Crystal, Space group, Case, Functional, Refractive index at 589 nm with excitons, experimental value
beta-Si₃N₄, -, sheared by +2.25% between the [0001] and [112̄0] axes, HSE06+BSE, 2.145, "unstrained Si3N4 (β, P63/m): refractive index = 2.04 (single crystal, at 589 nm, along c, immersion)"
ordered Ga₀.₇₅Al₀.₂₅N, R3m, +1.6% uniaxial strain parallel to [112̄0], HSE06+BSE, 2.364, -
tetragonal ZrO₂, -, +2% uniaxial strain parallel to [100], HSE06+BSE, 2.341, "ZrO2 (tetragonal, P42/nmc): refractive index = 2.05 (film, visible region, approximate)"
MgLu₂GeO₆, R3, -, HSE06+BSE, 2.045, -
SrIn₂SnO₆, R3̄, -, HSE06+BSE, 1.953, -
ordered Ga₀.₂₅Al₀.₇₅N, Cm, -1.5% (001) biaxial strain, HSE06+BSE, 2.254, -
ordered Ba₀.₅Ca₀.₅O, P4/mmm, -, HSE06+BSE, 2.059, -
cubic BaF2, Fm-3m, -, HSE06+BSE, 1.601, refractive index = 1.4 (at 10000 nm)
3C-SiC, -, "under biaxial strain of +1.5% in the (110) plane, other dimensions fixed", HSE06+BSE, 2.770, "unstrained SiC (3C, F-43m): refractive index = 2.64 (at 620 nm, 293 K)"
YAlN₂, P3m1, -0.5% (101̄0) biaxial strain, HSE06+BSE, 2.577, -
ordered Ga₀.₅Al₀.₅N, P4/nmm, -, HSE06+BSE, 2.437, -
ordered NaIn₀.₅Ga₀.₅S₂, I4̄, -, HSE06+BSE, 2.387, -